Calculated properties

## tiemannite (mercury selenide)
G0W0@HSE06 with spin-orbit coupling results
E_inv (G0W0, negative for inverted bands): -0.32 eV
G0W0 class margin: 0.32 eV
lasting inversion energy from one-shot GW: 0.00 eV